Computed values

Task: estimate the r²SCAN-D4/SMD//B3LYP-D4 result for the aqueous oxidation of the Si-Si bond of Si(SiH3)(NH2)(OH)-SiH3 (a cluster model of silicon with nitrogen) by H2O2 (stepwise oxidation mechanism, 3 additional explicit waters, etchant concentration 1 mol/L) (remark: this method missed its lab check).
Answer: G(reactant complex) − G(separated reactants) at 25 °C 19.1 kJ/mol, relative Gibbs free energy of TS1 (Si-O bond forming and 4 H transfers, 25 °C, separated reactants set to zero) 38.6 kJ/mol, relative Gibbs energy of the intermediate adduct (25 °C, separated reactants taken as zero) -17.5 kJ/mol, ΔG(TS2) vs. separated reactants (Si–O formation, Si–Si and O–O scission, H transfer, 25 °C) -2.3 kJ/mol and G(product complex) − G(separated reactants) at 25 °C -535.4 kJ/mol

Task: estimate the LC-ωPBE-D3(BJ)/SMD//B3LYP-D4 result for Ge–Ge oxidation in Ge(OH)$_{3}$–GeH$_{3}$ (Ge cluster model) by CH3CO3H(aq) (stepwise oxidation mechanism, 3 additional explicit waters, etchant concentration 1 mol/L) (remark: this method missed its lab check).
Answer: G(reactant complex) − G(separated reactants) at 25 °C 20.0 kJ/mol, ΔG‡(TS1) vs. separated reactants (Ge–O formation, 25 °C) 78.4 kJ/mol, relative Gibbs energy of the intermediate adduct (25 °C, separated reactants taken as zero) 69.7 kJ/mol, relative free energy ΔG of transition state 2 (Ge–O formation with rupture of Ge–Ge and O–O) at 25 °C with the separated reactants taken as zero 142.4 kJ/mol and G(product complex) − G(separated reactants) at 25 °C -356.1 kJ/mol

Task: estimate the ωB97M-V/C-PCM//B3LYP-D4 result for the aqueous cleavage of the Si-O bond of Si(OSiH3)F2-OSiH3 (a cluster model of SiO2) by water (3 further explicit waters, in pure water, associative path) (remark: this method missed its lab check).
Answer: G(reactant complex) − G(separated reactants) at 25 °C 26.2 kJ/mol, ΔG‡(TS1) vs. separated reactants (Si–O formation, 25 °C) 41.9 kJ/mol, Gibbs free energy at 25 °C of adduct intermediate Int1 referenced to the infinitely separated reactants 32.0 kJ/mol, Gibbs energy ΔG of the 2nd intermediate (addition complex) relative to the infinitely separated reactants at 25 °C 48.6 kJ/mol, ΔG(TS3, H transfer) vs. separated reactants at 25 °C 48.2 kJ/mol and relative Gibbs energy of intermediate 3 (adduct, 25 °C, separated reactants = 0) 44.2 kJ/mol

Task: estimate the PBE0-D3(BJ)/SMD//B3LYP-D4 result for the aqueous cleavage of the Ge-H bond of GeH(GeH3)2-H (a cluster model of germanium) by acid hydrolysis with H3O⁺ (3 more waters included explicitly, 1 mol dm⁻³ etchant, proceeds directly with no adduct) (remark: this method missed its lab check).
Answer: G(reactant complex) − G(separated reactants) at 25 °C 27.2 kJ/mol, relative Gibbs free energy of the TS for Ge–O formation, Ge–H cleavage and 2 H transfers at 25 °C (separated reactants = 0) 136.7 kJ/mol and G(product complex) − G(separated reactants) at 25 °C 32.2 kJ/mol

Task: estimate the LC-ωPBE-D3(BJ)/SMD//B3LYP-D4 result for aqueous-phase silicon–nitrogen bond hydrolysis assisted by H$_{3}$PO$_{4}$ in silicon nitride modeled as the Si(NH$_{2}$)$_{2}$F-NHSiH$_{3}$ cluster (3 additional explicit H₂O, etchant at 1 mol L⁻¹, associative reaction path) (remark: this method missed its lab check).
Answer: G(reactant complex) − G(separated reactants) at 25 °C 10.6 kJ/mol, ΔG‡(TS1) vs. separated reactants (Si–O formation, 25 °C) 22.8 kJ/mol, Gibbs free energy at 25 °C of adduct intermediate Int1 referenced to the infinitely separated reactants -23.7 kJ/mol, TS2 free energy vs. free reactants (2 H transfers, 25 °C) -16.1 kJ/mol, Gibbs energy ΔG of the 2nd intermediate (addition complex) relative to the infinitely separated reactants at 25 °C -66.5 kJ/mol and ΔG(TS3, Si–O formation) vs. separated reactants at 25 °C -43.0 kJ/mol

Task: estimate the PBE0-D3(BJ)/SMD//B3LYP-D4 result for the aqueous oxidation of the Ge-Ge bond of GeH(GeH3)(SiH3)-GeH3 (a cluster model of SiGe) by H2O2 (3 further explicit waters, etchant at 1 mol/L, one-step oxidation) (remark: this method missed its lab check).
Answer: G(reactant complex) − G(separated reactants) at 25 °C 24.9 kJ/mol, Gibbs energy of the transition state relative to the separated reactants (2 Ge-O bonds form, Ge-Ge breaks, O-O breaks and H transfer, 25 °C) 157.0 kJ/mol and G(product complex) − G(separated reactants) at 25 °C -303.9 kJ/mol

Q: What does PBE0-D3(BJ)/SMD//B3LYP-D4 give for aqueous-phase Ge–H bond breaking by the NH$_{2}$O⁻ ion in GeH(GeH$_{3}$)$_{2}$-H (a molecular model of germanium) (3 more waters included explicitly, 1 mol dm⁻³ etchant, proceeds directly with no adduct) (remark: this method missed its lab check)?
A: The G(reactant complex) − G(separated reactants) at 25 °C is 20.1 kJ/mol, the relative Gibbs free energy of the TS for Ge–O formation, Ge–H cleavage and 2 H transfers at 25 °C (separated reactants = 0) is 126.8 kJ/mol and the G(product complex) − G(separated reactants) at 25 °C is 38.6 kJ/mol.

Q: What does ωB97M-V/C-PCM//B3LYP-D4 give for the aqueous cleavage of the Si-N bond of Si(NH2)2F-NH2 (a cluster model of silicon nitride) by water (3 further explicit waters, in pure water, associative path) (remark: this method missed its lab check)?
A: The G(reactant complex) − G(separated reactants) at 25 °C is 25.4 kJ/mol, the ΔG‡(TS1) vs. separated reactants (Si–O formation, 25 °C) is 46.8 kJ/mol, the Gibbs free energy at 25 °C of adduct intermediate Int1 referenced to the infinitely separated reactants is 47.0 kJ/mol, the TS2 free energy vs. free reactants (3 H transfers, 25 °C) is 71.3 kJ/mol, the Gibbs energy ΔG of the 2nd intermediate (addition complex) relative to the infinitely separated reactants at 25 °C is -20.9 kJ/mol and the G(TS3, Si-N breaking) − ΣG(isolated reactants) at 25 °C is 1.9 kJ/mol.

Q: What does r²SCAN-D4/SMD//B3LYP-D4 give for Si–O bond cleavage in the silicon oxynitride cluster model Si(NH$_{2}$)$_{3}$-OSiH$_{3}$ by OH⁻ in aqueous solution (3 additional explicit H₂O, etchant at 1 mol L⁻¹, associative reaction path) (remark: this method missed its lab check)?
A: The G(reactant complex) − G(separated reactants) at 25 °C is 27.8 kJ/mol, the Gibbs free energy of the first transition state (Si-O bond formation and H transfer) relative to the separated reactants at 25 °C is 60.2 kJ/mol, the relative Gibbs energy of the intermediate adduct (25 °C, separated reactants taken as zero) is 16.2 kJ/mol, the Gibbs energy of the Si–O cleavage transition state (TS2) at 25 °C measured from the reactants at infinite separation is 40.6 kJ/mol and the G(product complex) − G(separated reactants) at 25 °C is -22.4 kJ/mol.

Task: estimate the LC-ωPBE-D3(BJ)/SMD//B3LYP-D4 result for aqueous Si–O hydrolysis (cluster: Si(OSiH$_{3}$)F$_{2}$-OSiH$_{3}$, model for: SiO$_{2}$, reagent: H2O, assisting species: HF) (3 additional explicit H₂O, etchant at 1 mol L⁻¹, associative reaction path) (remark: this method missed its lab check).
Answer: G(reactant complex) − G(separated reactants) at 25 °C 36.8 kJ/mol, ΔG‡(TS1) vs. separated reactants (Si–O formation, 25 °C) 52.0 kJ/mol, Gibbs free energy at 25 °C of adduct intermediate Int1 referenced to the infinitely separated reactants 40.9 kJ/mol, TS2 free energy vs. free reactants (2 H transfers, 25 °C) 58.0 kJ/mol, Gibbs energy ΔG of the 2nd intermediate (addition complex) relative to the infinitely separated reactants at 25 °C 43.5 kJ/mol and relative Gibbs energy of intermediate 3 (adduct, 25 °C, separated reactants = 0) 58.4 kJ/mol

Q: What does ωB97M-V/SMD//B3LYP-D4 give for the aqueous oxidation of the Si-Si bond of SiH2(OH)-Si(GeH3)3 (a cluster model of SiGe) by H2O2 (3 further explicit waters, etchant at 1 mol/L, multistep oxidation) (remark: this method missed its lab check)?
A: The G(reactant complex) − G(separated reactants) at 25 °C is 21.8 kJ/mol, the Gibbs free energy at 25 °C of adduct intermediate Int1 referenced to the infinitely separated reactants is 83.8 kJ/mol, the Gibbs energy ΔG of the 2nd intermediate (addition complex) relative to the infinitely separated reactants at 25 °C is 38.6 kJ/mol, the Gibbs energy of the third transition state relative to the separated reactants (Si-O forms, Si-Si breaks, O-O breaks and 2 H transfers, 25 °C) is 97.7 kJ/mol and the G(product complex) − G(separated reactants) at 25 °C is -483.5 kJ/mol.

Q: What does LC-ωPBE-D3(BJ)/SMD//B3LYP-D4 give for H$_{2}$F$_{3}$⁻-mediated Si–O bond scission in the SiO$_{2}$ model cluster Si(OH)$_{2}$F-OSi(OH)$_{3}$ in water (3 additional explicit H₂O, etchant at 1 mol L⁻¹, associative reaction path) (remark: this method missed its lab check)?
A: The G(reactant complex) − G(separated reactants) at 25 °C is 5.9 kJ/mol, the relative Gibbs free energy of TS1 (Si-F bond forming and 2 H transfers, 25 °C, separated reactants set to zero) is 26.3 kJ/mol, the Gibbs free energy at 25 °C of adduct intermediate Int1 referenced to the infinitely separated reactants is 6.7 kJ/mol, the G$_{rel}$ of the 2nd TS (H transfer, 25 °C, reference: reactants at infinite separation) is 28.0 kJ/mol, the Gibbs energy ΔG of the 2nd intermediate (addition complex) relative to the infinitely separated reactants at 25 °C is 27.1 kJ/mol and the G(TS3, Si-O breaking) − ΣG(isolated reactants) at 25 °C is 33.7 kJ/mol.

Q: What does ωB97M-V/C-PCM//B3LYP-D4 give for Si-O bond breaking by HF(aq) plus H$_{3}$O⁺(aq) in SiO$_{2}$ modeled as a Si(OSiH$_{3}$)$_{2}$(OH)-OH cluster (reactants plus 3 explicit H2O, preformed etchant complex conc. 1 M, associative mechanism) (remark: this method missed its lab check)?
A: The G(reactant complex) − G(separated reactants) at 25 °C is 24.5 kJ/mol, the Gibbs free energy of the first transition state (Si-F bond formation and H transfer) relative to the separated reactants at 25 °C is 78.1 kJ/mol, the Gibbs free energy at 25 °C of adduct intermediate Int1 referenced to the infinitely separated reactants is 55.2 kJ/mol, the Gibbs energy ΔG of the 2nd intermediate (addition complex) relative to the infinitely separated reactants at 25 °C is 39.3 kJ/mol, the relative Gibbs energy of intermediate 3 (adduct, 25 °C, separated reactants = 0) is 32.4 kJ/mol and the Gibbs free energy of the fourth intermediate (adduct) relative to the separated reactants at 25 °C is 23.0 kJ/mol.

Task: estimate the r²SCAN-D4/SMD//B3LYP-D4 result for the Si-N cleavage reaction in silicon nitride wet etching by aqueous OH⁻ (model cluster SiF3-NHSi(OH)3) (3 extra explicit H2O, [etchant] = 1 M, associative pathway) (remark: this method missed its lab check).
Answer: G(reactant complex) − G(separated reactants) at 25 °C -28.2 kJ/mol, Gibbs free energy of the first transition state (Si-O bond formation and H transfer) relative to the separated reactants at 25 °C -10.4 kJ/mol, Gibbs free energy at 25 °C of adduct intermediate Int1 referenced to the infinitely separated reactants -80.4 kJ/mol, free energy of the second transition state (formation of the Si–O bond) relative to the isolated reactants at 25 °C -24.3 kJ/mol, Gibbs energy ΔG of the 2nd intermediate (addition complex) relative to the infinitely separated reactants at 25 °C -26.4 kJ/mol and TS3 Gibbs energy vs. free reactants (2 H transfers, 25 °C) -28.2 kJ/mol

Q: What does ωB97M-V/C-PCM//B3LYP-D4 give for neutral Ga–P bond hydrolysis in Ga(OH)$_{2}$(H$_{2}$O)–PH$_{2}$ (GaP cluster model) in water (1 further explicit water, in pure water, hydrolysis) (remark: this method missed its lab check; includes the metal's uptake of water; the metal may hold too few waters)?
A: The G(reactant complex) − G(separated reactants) at 25 °C is -7.1 kJ/mol, the Gibbs energy of the first transition state relative to the separated reactants (3 H transfers, 25 °C) is 70.3 kJ/mol, the free energy of the intermediate with respect to the isolated reactants at 25 °C (bond unbroken, no new group on the metal center except water) is 17.8 kJ/mol, the Gibbs energy of the second transition state relative to the separated reactants (Ga-O forms and Ga-P breaks, 25 °C) is 49.5 kJ/mol and the G(product complex) − G(separated reactants) at 25 °C is -3.5 kJ/mol.

Q: What does ωB97M-V/C-PCM//B3LYP-D4 give for the aqueous cleavage of the Zn-O bond of Zn(OH)(H2O)2-OGa(OH)2(H2O) (a cluster model of an oxide of In, Ga, Zn or Sn, such as IGZO or ITO) by water (extra explicit H2O: 3, medium: pure water, reaction: hydrolysis) (remark: this method missed its lab check; includes the metal's uptake of water; the metal may hold too few waters; forms with a further bridge, which can be much lower, were left out)?
A: The G(reactant complex) − G(separated reactants) at 25 °C is -9.7 kJ/mol, the free energy barrier to Zn–O bond breaking measured from the isolated reactants at 25 °C is 28.6 kJ/mol and the G(product complex) − G(separated reactants) at 25 °C is 3.3 kJ/mol.

Q: What does r²SCAN-D4/SMD//B3LYP-D4 give for the aqueous oxidation of the Si-Si bond of SiH(SiH3)2-SiH3 (a cluster model of silicon) by H2O2 with HCl (3 further explicit waters, etchant at 1 mol/L, its parts already together, one-step oxidation) (remark: this method missed its lab check)?
A: The G(reactant complex) − G(separated reactants) at 25 °C is 34.9 kJ/mol, the Gibbs energy of the transition state relative to the separated reactants (2 Si-O bonds form, Si-Si breaks, O-O breaks and H transfer, 25 °C) is 91.9 kJ/mol and the G(product complex) − G(separated reactants) at 25 °C is -442.4 kJ/mol.

Q: What does ωB97M-V/C-PCM//B3LYP-D4 give for the aqueous cleavage of the Si-B bond of SiH2(OH)-BH3⁻ (a cluster model of boron-doped silicon) by F⁻ (3 more waters included explicitly, 1 mol dm⁻³ etchant, proceeds directly with no adduct) (remark: this method missed its lab check; continuum solvation is poor at so high a charge)?
A: The G(reactant complex) − G(separated reactants) at 25 °C is 26.8 kJ/mol, the free energy of activation for step 1 (hydrogen transfer) relative to the separate reactants at 25 °C is 159.3 kJ/mol, the G$_{rel}$ (intermediate, scissile bond intact, 25 °C, zero at separated reactants) is 76.7 kJ/mol, the Gibbs energy of the second transition state relative to the separated reactants (Si-F forms and Si-B breaks, 25 °C) is 89.9 kJ/mol and the G(product complex) − G(separated reactants) at 25 °C is -59.4 kJ/mol.

Task: estimate the LC-ωPBE-D3(BJ)/SMD//B3LYP-D4 result for the Si(NH$_{2}$)$_{3}$-NHSi(NH$_{2}$)$_{3}$ + H2O reaction in aqueous solution (Si–N cleavage, silicon nitride cluster model) (associative pathway in pure water, 3 extra explicit H2O) (remark: this method missed its lab check).
Answer: G(reactant complex) − G(separated reactants) at 25 °C 0.6 kJ/mol, ΔG‡(TS1) vs. separated reactants (Si–O formation, 25 °C) 69.0 kJ/mol, Gibbs free energy at 25 °C of adduct intermediate Int1 referenced to the infinitely separated reactants -12.0 kJ/mol, TS2 free energy vs. free reactants (2 H transfers, 25 °C) 19.4 kJ/mol, Gibbs energy ΔG of the 2nd intermediate (addition complex) relative to the infinitely separated reactants at 25 °C 2.6 kJ/mol and G(TS3, Si-N breaking) − ΣG(isolated reactants) at 25 °C 24.4 kJ/mol

Task: estimate the LC-ωPBE-D3(BJ)/SMD//B3LYP-D4 result for Si-O bond breaking by HF (aqueous, SiO_xN_y cluster model Si(NHSiH$_{3}$)(OSiH$_{3}$)(OH)-OSiH$_{3}$) (3 additional explicit H₂O, etchant at 1 mol L⁻¹, associative reaction path) (remark: this method missed its lab check).
Answer: G(reactant complex) − G(separated reactants) at 25 °C 27.2 kJ/mol, ΔG‡(TS1) vs. separated reactants (Si–F formation, 25 °C) 56.9 kJ/mol, Gibbs free energy at 25 °C of adduct intermediate Int1 referenced to the infinitely separated reactants 50.3 kJ/mol, Gibbs energy ΔG of the 2nd intermediate (addition complex) relative to the infinitely separated reactants at 25 °C 44.1 kJ/mol, relative Gibbs energy of intermediate 3 (adduct, 25 °C, separated reactants = 0) 45.5 kJ/mol and G(product complex) − G(separated reactants) at 25 °C 21.8 kJ/mol

Task: estimate the ωB97M-V/C-PCM//B3LYP-D4 result for the aqueous-phase reaction of HF with Si(SiH$_{3}$)(OH)F-SiH$_{3}$ (Si cluster model) that breaks the Si-Si bond (3 additional explicit H₂O, etchant at 1 mol L⁻¹, associative reaction path) (remark: this method missed its lab check).
Answer: G(reactant complex) − G(separated reactants) at 25 °C 23.0 kJ/mol, relative Gibbs free energy of TS1 (Si-F bond forming and 2 H transfers, 25 °C, separated reactants set to zero) 39.0 kJ/mol, Gibbs free energy at 25 °C of adduct intermediate Int1 referenced to the infinitely separated reactants 33.8 kJ/mol, ΔG(TS2, Si–Si cleavage) vs. separated reactants at 25 °C 88.5 kJ/mol, Gibbs free energy change at 25 °C from the separated reactants to the second intermediate, with the bond broken and a new group bonded to the central atom 70.8 kJ/mol and G(product complex) − G(separated reactants) at 25 °C -111.3 kJ/mol

Q: What does LC-ωPBE-D3(BJ)/SMD//B3LYP-D4 give for aqueous-phase silicon–nitrogen bond hydrolysis assisted by NH$_{3}$ in silicon nitride modeled as the Si(NH$_{2}$)$_{2}$(OH)-NHSiH$_{3}$ cluster (3 additional explicit H₂O, etchant at 1 mol L⁻¹, associative reaction path) (remark: this method missed its lab check)?
A: The G(reactant complex) − G(separated reactants) at 25 °C is 20.6 kJ/mol, the Gibbs free energy of the first transition state (Si-O bond formation and H transfer) relative to the separated reactants at 25 °C is 52.7 kJ/mol, the Gibbs free energy at 25 °C of adduct intermediate Int1 referenced to the infinitely separated reactants is 52.8 kJ/mol, the Gibbs energy ΔG of the 2nd intermediate (addition complex) relative to the infinitely separated reactants at 25 °C is -3.9 kJ/mol, the ΔG(TS3, H transfer) vs. separated reactants at 25 °C is 37.3 kJ/mol and the relative Gibbs energy of intermediate 3 (adduct, 25 °C, separated reactants = 0) is 37.2 kJ/mol.

Task: estimate the ωB97M-V/C-PCM//B3LYP-D4 result for the aqueous cleavage of the Zn-O bond of Zn(OH)(H2O)2-OZn(OH)(H2O)2 (a cluster model of an oxide of In, Ga, Zn or Sn, such as IGZO or ITO) by HF with H3O⁺ (explicit solvation by 3 extra waters, 1 molar etchant in preassociated form, bond from metal to entering group formed first) (remark: this method missed its lab check; includes the metal's uptake of water; the metal may hold too few waters; forms with a further bridge, which can be much lower, were left out).
Answer: G(reactant complex) − G(separated reactants) at 25 °C -111.1 kJ/mol, ΔG‡(TS1) vs. separated reactants (Zn–F formation, 25 °C) -106.1 kJ/mol, relative Gibbs energy ΔG of the intermediate (bond uncleaved, incoming non-water group bound to the metal, 25 °C, separated reactants as zero) -107.9 kJ/mol, Gibbs energy of the Zn–O cleavage transition state (TS2) at 25 °C measured from the reactants at infinite separation -91.7 kJ/mol and G(product complex) − G(separated reactants) at 25 °C -96.0 kJ/mol

Q: What does LC-ωPBE-D3(BJ)/SMD//B3LYP-D4 give for the aqueous cleavage of the Si-Si bond of Si(SiH3)(SnH3)(OH)-SiH3 (a cluster model of SiGeSn) by HF2⁻ (3 further explicit waters, etchant at 1 mol/L, associative path) (remark: this method missed its lab check)?
A: The G(reactant complex) − G(separated reactants) at 25 °C is 21.3 kJ/mol, the ΔG‡(TS1) vs. separated reactants (Si–F formation, 25 °C) is 58.9 kJ/mol, the relative Gibbs energy of the intermediate adduct (25 °C, separated reactants taken as zero) is 43.0 kJ/mol, the second transition-state free energy at 25 °C for silicon–silicon bond cleavage with 2 hydrogen transfers, referenced to infinitely separated reactants is 105.5 kJ/mol and the G(product complex) − G(separated reactants) at 25 °C is -63.0 kJ/mol.